The reaction O-H* + Hf(NMe2)4 → O-Hf(NMe2)3* + HNMe2 (first ligand exchange) on hydroxylated (001) surface of monoclinic ZrO2, bearing 7.5 bridging OH groups per square nanometre (A = 1.07 nm² per surface cell) was studied in r²SCAN+rVV10 (remark: not checked against measurements; crowded by its periodic images), where its energy of adsorption before reaction, with negative values for bound states equals -2.23 eV.